Simulation summary

## thermal ALD of Mo2N on Mo/N-terminated β-Mo2N(001) from Mo(CO)6, then NH3, then H2, doses: 10 Pa for 2 s then 100 Pa for 10 s then 100 Pa for 10 s, with 5 s purges
a mean-field microkinetic model on rev-vdW-DF2 (worse than guessing on published processes) results
remark: this model missed its lab check; the model lacks some of a nitride's states, so a lack of growth may be false; growth from the precursor alone may be false; the model has no sink for the precursor's carbon, so any that stays limits growth; saturation is unsure, as dense layers rebuild the surface; no growth of Mo2N; that may be false, as this functional puts deposition too far uphill
net Mo growth per cycle (100 °C): 0.00 atoms/nm²
net N growth per cycle (100 °C): 0.00 atoms/nm²
net Mo growth per cycle (200 °C): 0.00 atoms/nm²
net N growth per cycle (200 °C): 0.00 atoms/nm²

## Sn-segregated Ru(0001)/TaN(0001) coincidence interface, with TaN in the WC prototype and N-terminated, areal solute density 1/1.01 nm⁻², commensurate 16:13 surface cells, θ = 13.9°, ε(TaN) = 2.2%, 2.2%
DFT-r2SCAN results
remark: not checked against measurements; an idealized interface, with no sites tried inside the TaN; the fracture surfaces are metastable
free-surface segregation energy from a substitutional site in bulk Ru (negative if bound) (solute on the Ru fracture surface): -2.47 eV

## clean Ta(110), ordered monolayer of the sulfonic acid C8H18O3S (R-SO3H → RSO3* + ½ H2, R = octyl), coverage 3.72 molecules nm⁻², 2 per surface cell
optB88-vdW on rev-vdW-DF2 geometries results
remark: not checked against measurements
reaction energy per molecule (from the uncoated surface and the gas, negative if favourable): -3.44 eV

## a-Ga-Zn-O (cation ratio Ga:Zn = 1:1), O atom (bonded to 3 Ga and 1 Zn; 3.47 Å from the defect) at an O vacancy (charge +2; the missing O was bonded to 2 Ga and 1 Zn; nearest metals Zn at 1.6 Å, Ga at 2.2 Å, Ga at 2.6 Å, Zn at 3.2 Å and Ga at 3.3 Å)
HSE06 on r²SCAN geometries results
remark: such values missed their lab check; a learned potential made the glass; includes a lasting rearrangement of the glass
quadrupole coupling C_Q of ¹⁷O: 2.56 MHz

## aluminum nitride (AlN), Re<sub>Al</sub> center, M<sub>tot</sub> = 1 μ_B at q = -1, M<sub>tot</sub> = 0 μ_B at q = -2, metastable state at q = -1
DFT-r2SCAN results
remark: a lower electronic state was found; such barriers missed their lab check, and real ones can be far lower
classical capture barrier from the configuration-coordinate curves (electron capture at charge -1): 0.00 eV
Marcus capture barrier (electron capture at charge -1): 0.00 eV

## NiCp(NO) adsorbed on Ni-terminated δ-Ni2Si(100) (axes b < a < c) precovered with 4.8 I per nm², supercell area of 1.05 nm²
rev-vdW-DF2 results
remark: this method missed its lab check on clean surfaces
adsorption energy (negative if bound): -1.42 eV

## α-cristobalite SiO<sub>2</sub>(101) with 4.9 Si-CH<sub>3</sub> per 100 Å², etch step (*O)3Si(CH3) + HCl(g) → (*O)2SiCl(CH3) + *OH (HCl breaking the Si-O back bond), cell area 1.63 nm²
r²SCAN+rVV10 results
remark: so low a frequency is only rough
lower bound on the transition state's imaginary frequency: 86 cm-1

## hafnium carbide (HfC) (Fm-3m), Fe dissolved, rich limits from the elemental reference phases or the onset of spontaneous vacancy formation, neglecting secondary compound phases
PBEsol on r²SCAN geometries results
remark: the same calculation in r2SCAN missed its lab check; this route is in doubt
equilibrium activation energy of diffusion by Hf vacancies, from its most stable site (Hf-rich): 11.28 eV
equilibrium activation energy of diffusion by Hf vacancies, from its most stable site (C-rich): 10.06 eV

## amorphous InGaZnO_x (In/Ga/Zn molar ratio 1/4/1), O atom (neighbours Ga at 1.86 Å (which has 5 O), Ga at 2.05 Å (5 O), In at 2.13 Å (5 O); 1.92 Å from the defect) at an O vacancy (charge +2; the missing O was bonded to 3 Ga; nearest metals Ga at 1.8 Å, Ga at 2.1 Å, Ga at 2.3 Å, In at 2.8 Å and Ga at 3.3 Å)
r²SCAN with half a core hole results
remark: such values missed their lab check; a learned potential made the glass; includes a lasting rearrangement of the glass
shift of the onset of the O K-edge absorption (relative to the same atom without the defect): 0.30 eV
shift of the centroid of the O K-edge absorption (relative to the same atom without the defect): 0.25 eV

## diamond-cubic Ge (Fd-3m), C on Ge's site next to a vacancy of Ge, at the measured lattice, charge -2, spin 1, about Cs symmetry, nucleus: Ge with 4 Ge at 2.46 to 2.51 Å, 4.92 Å from the atom with the most spin, mean of 2 alike
DFT-HSE06 results
remark: the isotropic part lacks core polarization
principal ⁷³Ge hyperfine value (smallest in size): -3.30 MHz
principal ⁷³Ge hyperfine value (middle in size): -3.48 MHz
principal ⁷³Ge hyperfine value (largest in size): -4.84 MHz

## amorphous Ga2O3, Ga atom (bonded to 4 O; 3.98 Å from the defect) at an O vacancy (charge 0; the missing O was bonded to 3 Ga; nearest metals Ga at 1.6 Å, Ga at 1.8 Å, Ga at 2.1 Å, Ga at 3.1 Å and Ga at 3.3 Å)
DFT-r2SCAN results
remark: such values missed their lab check; a learned potential made the glass
quadrupole coupling C_Q of ⁷¹Ga: -17.1 MHz
field-gradient asymmetry η: 0.75

## clean Si(111)-(2×2) with adatoms, reaction Sb2(g) → Sb2* (adsorption of a growth species), 1.54 nm² supercell
r²SCAN+rVV10 results
remark: not checked against measurements; a bond of the slab itself opens
adsorption energy (negative if bound): -3.89 eV